First-principles data

gas-phase reaction AlMe2(acac) → AlMe2 + acac, acac: acetylacetonato / a collision-limit estimate on ωB97M(2)//PBE0-D3(BJ) (remark: not checked against measurements) / log10 of an upper bound on the high-pressure rate constant in s⁻¹ (200 °C) -42.8 / log10 of an upper bound on the high-pressure rate constant in s⁻¹ (300 °C) -31.7 / log10 of an upper bound on the high-pressure rate constant in s⁻¹ (400 °C) -23.9
gas-phase reaction MgCp(CF3) → MgCp + CF3 / a collision-limit estimate on r2SCAN-D4//PBE0-D3(BJ) (remark: not checked against measurements) / log10 of an upper bound on the high-pressure rate constant in s⁻¹ (200 °C) -11.3 / log10 of an upper bound on the high-pressure rate constant in s⁻¹ (300 °C) -6.2 / log10 of an upper bound on the high-pressure rate constant in s⁻¹ (400 °C) -2.7
gas-phase reaction Ti(OMe)4(NH2Me) → Ti(OMe)4 + MeNH2 / a collision-limit estimate on PBE0-D3(BJ) (remark: not checked against measurements; at the collision or kT/h limit) / log10 of an upper bound on the high-pressure rate constant in s⁻¹ (200 °C) 13.0 / log10 of an upper bound on the high-pressure rate constant in s⁻¹ (300 °C) 13.1
gas-phase reaction MoO2Br2 → MoO2Br + Br / a collision-limit estimate on ωB97M-V//PBE0-D3(BJ) (remark: not checked against measurements) / log10 of an upper bound on the high-pressure rate constant in s⁻¹ (200 °C) -18.9 / log10 of an upper bound on the high-pressure rate constant in s⁻¹ (300 °C) -12.6 / log10 of an upper bound on the high-pressure rate constant in s⁻¹ (400 °C) -8.1
the gas-phase reaction AsMe2(OMe) → AsMe2 + OMe / a collision-limit estimate on PBE0-D3(BJ) (remark: not checked against measurements) / log10 of an upper bound on the high-pressure rate constant in s⁻¹ (200 °C) -12.5 / log10 of an upper bound on the high-pressure rate constant in s⁻¹ (300 °C) -7.1 / log10 of an upper bound on the high-pressure rate constant in s⁻¹ (400 °C) -3.4
gas-phase reaction LaCl2(NHtBu) → LaCl2 + NHtBu / a collision-limit estimate on CCSD(T)//PBE0-D3(BJ) (remark: not checked against measurements) / log10 of an upper bound on the high-pressure rate constant in s⁻¹ (200 °C) -24.6 / log10 of an upper bound on the high-pressure rate constant in s⁻¹ (300 °C) -16.9 / log10 of an upper bound on the high-pressure rate constant in s⁻¹ (400 °C) -11.5
the gas-phase reaction BH3(OMe2) → BH3 + Me2O / a collision-limit estimate on ωB97M(2)//PBE0-D3(BJ) (remark: not checked against measurements) / log10 of an upper bound on the high-pressure rate constant in s⁻¹ (200 °C) 8.4 / log10 of an upper bound on the high-pressure rate constant in s⁻¹ (300 °C) 9.9 / log10 of an upper bound on the high-pressure rate constant in s⁻¹ (400 °C) 11.0
the gas-phase reaction ScF2 → ScF + F / a collision-limit estimate on PBE0-D3(BJ) (remark: not checked against measurements; a ground state's spin is unsure) / log10 of an upper bound on the high-pressure rate constant in s⁻¹ (200 °C) -53.5 / log10 of an upper bound on the high-pressure rate constant in s⁻¹ (300 °C) -41.5 / log10 of an upper bound on the high-pressure rate constant in s⁻¹ (400 °C) -33.0
gas-phase reaction GeF2Cl2 → GeFCl2 + F / a collision-limit estimate on r2SCAN-D4//PBE0-D3(BJ) (remark: not checked against measurements) / log10 of an upper bound on the high-pressure rate constant in s⁻¹ (200 °C) -36.7 / log10 of an upper bound on the high-pressure rate constant in s⁻¹ (300 °C) -27.2 / log10 of an upper bound on the high-pressure rate constant in s⁻¹ (400 °C) -20.6
the gas-phase reaction Hf(OEt)4 → Hf(OEt)3 + OEt / a collision-limit estimate on CCSD(T)//PBE0-D3(BJ) (remark: not checked against measurements) / log10 of an upper bound on the high-pressure rate constant in s⁻¹ (200 °C) -35.3 / log10 of an upper bound on the high-pressure rate constant in s⁻¹ (300 °C) -25.6 / log10 of an upper bound on the high-pressure rate constant in s⁻¹ (400 °C) -18.8
the gas-phase reaction ScCl2(OtBu) → ScCl2 + OtBu / a collision-limit estimate on ωB97M-V//PBE0-D3(BJ) (remark: not checked against measurements; unsure, as CCSD(T) disagrees) / log10 of an upper bound on the high-pressure rate constant in s⁻¹ (200 °C) -35.6 / log10 of an upper bound on the high-pressure rate constant in s⁻¹ (300 °C) -26.1 / log10 of an upper bound on the high-pressure rate constant in s⁻¹ (400 °C) -19.5
gas-phase reaction ReBr(CO)5 → Re(CO)5 + Br / a collision-limit estimate on ωB97M(2)//PBE0-D3(BJ) (remark: not checked against measurements) / log10 of an upper bound on the high-pressure rate constant in s⁻¹ (200 °C) -18.9 / log10 of an upper bound on the high-pressure rate constant in s⁻¹ (300 °C) -12.7 / log10 of an upper bound on the high-pressure rate constant in s⁻¹ (400 °C) -8.2
gas-phase reaction YBr3 → YBr2 + Br / a collision-limit estimate on ωB97M(2)//PBE0-D3(BJ) (remark: not checked against measurements) / log10 of an upper bound on the high-pressure rate constant in s⁻¹ (200 °C) -32.1 / log10 of an upper bound on the high-pressure rate constant in s⁻¹ (300 °C) -23.5 / log10 of an upper bound on the high-pressure rate constant in s⁻¹ (400 °C) -17.5
gas-phase reaction AuMe(PH3) → AuMe + PH3 / a collision-limit estimate on r2SCAN-D4//PBE0-D3(BJ) (remark: not checked against measurements) / log10 of an upper bound on the high-pressure rate constant in s⁻¹ (200 °C) 0.5 / log10 of an upper bound on the high-pressure rate constant in s⁻¹ (300 °C) 3.4 / log10 of an upper bound on the high-pressure rate constant in s⁻¹ (400 °C) 5.4
the gas-phase reaction Si(CF3)(NMe2)3 → Si(CF3)(NMe2)2 + NMe2 / a collision-limit estimate on PBE0-D3(BJ) (remark: not checked against measurements) / log10 of an upper bound on the high-pressure rate constant in s⁻¹ (200 °C) -22.8 / log10 of an upper bound on the high-pressure rate constant in s⁻¹ (300 °C) -15.3 / log10 of an upper bound on the high-pressure rate constant in s⁻¹ (400 °C) -10.1
gas-phase reaction ZnCl(acac) → ZnCl + acac, acac: acetylacetonato / a collision-limit estimate on r2SCAN-D4//PBE0-D3(BJ) (remark: not checked against measurements) / log10 of an upper bound on the high-pressure rate constant in s⁻¹ (200 °C) -24.0 / log10 of an upper bound on the high-pressure rate constant in s⁻¹ (300 °C) -16.4 / log10 of an upper bound on the high-pressure rate constant in s⁻¹ (400 °C) -11.0
gas-phase reaction Rh(EtCp)(C2H4)2 → Rh(EtCp)(C2H4) + C2H4 / a collision-limit estimate on ωB97M(2)//PBE0-D3(BJ) (remark: not checked against measurements) / log10 of an upper bound on the high-pressure rate constant in s⁻¹ (200 °C) -0.8 / log10 of an upper bound on the high-pressure rate constant in s⁻¹ (300 °C) 2.6 / log10 of an upper bound on the high-pressure rate constant in s⁻¹ (400 °C) 4.9
gas-phase reaction As(NMe2) → As + NMe2 / a collision-limit estimate on ωB97M(2)//PBE0-D3(BJ) (remark: not checked against measurements; a ground state's spin is unsure) / log10 of an upper bound on the high-pressure rate constant in s⁻¹ (200 °C) -7.2 / log10 of an upper bound on the high-pressure rate constant in s⁻¹ (300 °C) -3.0 / log10 of an upper bound on the high-pressure rate constant in s⁻¹ (400 °C) -0.1
gas-phase reaction AlH2(OtBu) → AlH(OtBu) + H / a collision-limit estimate on CCSD(T)//PBE0-D3(BJ) (remark: not checked against measurements) / log10 of an upper bound on the high-pressure rate constant in s⁻¹ (200 °C) -22.3 / log10 of an upper bound on the high-pressure rate constant in s⁻¹ (300 °C) -15.5 / log10 of an upper bound on the high-pressure rate constant in s⁻¹ (400 °C) -10.7
gas-phase reaction TaF4(NMe2) → TaF3(NMe2) + F / a collision-limit estimate on ωB97M(2)//PBE0-D3(BJ) (remark: not checked against measurements) / log10 of an upper bound on the high-pressure rate constant in s⁻¹ (200 °C) -47.5 / log10 of an upper bound on the high-pressure rate constant in s⁻¹ (300 °C) -36.2 / log10 of an upper bound on the high-pressure rate constant in s⁻¹ (400 °C) -28.2
gas-phase reaction [GaH2(SMe)]2 → 2 GaH2(SMe) / a collision-limit estimate on r2SCAN-D4//PBE0-D3(BJ) (remark: not checked against measurements) / log10 of an upper bound on the high-pressure rate constant in s⁻¹ (200 °C) 2.7 / log10 of an upper bound on the high-pressure rate constant in s⁻¹ (300 °C) 5.5 / log10 of an upper bound on the high-pressure rate constant in s⁻¹ (400 °C) 7.5
gas-phase reaction SiF3(NEt2) → SiF2(NEt2) + F / a collision-limit estimate on CCSD(T)//PBE0-D3(BJ) (remark: not checked against measurements) / log10 of an upper bound on the high-pressure rate constant in s⁻¹ (200 °C) -57.8 / log10 of an upper bound on the high-pressure rate constant in s⁻¹ (300 °C) -44.7 / log10 of an upper bound on the high-pressure rate constant in s⁻¹ (400 °C) -35.4
gas-phase reaction W(CO)5(NCMe) → W(CO)4(NCMe) + CO, NCMe: acetonitrile / a collision-limit estimate on ωB97M(2)//PBE0-D3(BJ) (remark: not checked against measurements) / log10 of an upper bound on the high-pressure rate constant in s⁻¹ (200 °C) -0.6 / log10 of an upper bound on the high-pressure rate constant in s⁻¹ (300 °C) 2.8 / log10 of an upper bound on the high-pressure rate constant in s⁻¹ (400 °C) 5.3
gas-phase reaction NbFCl4 → NbCl4 + F / a collision-limit estimate on r2SCAN-D4//PBE0-D3(BJ) (remark: not checked against measurements) / log10 of an upper bound on the high-pressure rate constant in s⁻¹ (200 °C) -33.5 / log10 of an upper bound on the high-pressure rate constant in s⁻¹ (300 °C) -24.6 / log10 of an upper bound on the high-pressure rate constant in s⁻¹ (400 °C) -18.4